First-principles data

outward diffusion of F at the Ni/Si-terminated NiSi(111) surface, axes b < a < c, 1.3 F atoms/nm², from its most stable site up to 2.15 Å deep to that on the surface | RPBE on rescaled rev-vdW-DF2 geometries (remark: not checked against measurements; a host atom moved far off its site; metastable, as a structure with a displaced host atom lies lower; a whole plane shifted sideways, so it may depend on the slab's size; a lower minimum on the inner side makes the barrier from there higher; the saddle leads to a state with a displaced host atom; not the effective barrier, as the route passes a lower minimum that would trap the atom) | saddle-point energy relative to the initial site, ZPE not included -0.01 eV
nitrogen ingress at the Si/Ti-terminated (0001) face of Ti$_5$Si$_3$, 10.4 nitrogen adatoms per square nanometer (5 per cell), all left on the surface but the most weakly bound, which moves from its best surface site to its best buried site no deeper than 2.15 Å | RPBE on rescaled rev-vdW-DF2 geometries (remark: not checked against measurements; metastable, as a structure with one of the layer's atoms under the surface lies lower; the highest saddle may be that of a move along the surface; not the effective barrier, as the route passes a lower minimum that would trap the atom) | saddle-point energy relative to the initial site, ZPE not included 0.05 eV